formula, system, theory, remark, ionisation potential from the bulk valence band maximum at the higher-vacuum-level face [eV], E_vac − E_VBM(bulk) on the side with the lower vacuum level [eV]
a free-standing (100) film of 6 cation layers cut from antipolar orthorhombic (Pbca) Hf0.5Zr0.5O2, "indexed on a 10.0 × 5.2 × 5.1 Å cell, Hf and Zr in alternate planes, with 1 × (3 O replaced by 2 N) on each face per 27 Å² cell", r²SCAN+rVV10, the same calculation in HSE06 missed its lab check; the k-mesh can miss a band edge, 7.50, 6.15